First-principles data

Crystal; Symmetry; Method; Volume per atom [A^3/atom]
Au1 F2 Li1; R-3m; SevenNet-l3i5+D3(BJ) (machine-learned potential); 12.1